DFT (PBE) run on HgMnSe₂ [R3m] finished: total magnetic moment per atom = 1.25 μB/atom
DFT (PBEsol) run on C₈NbSi₇ [P3m1] finished: unit-cell parameter a = 3.103 Å, c = 20.70 Å, ρ = 3.710 g/cc, mean nearest-neighbour (NN) spacing = 1.901 Å, minimum distance from Si to its nearest neighbors = 1.881 Å, distance from silicon to the furthest atom in its first coordination sphere = 1.909 Å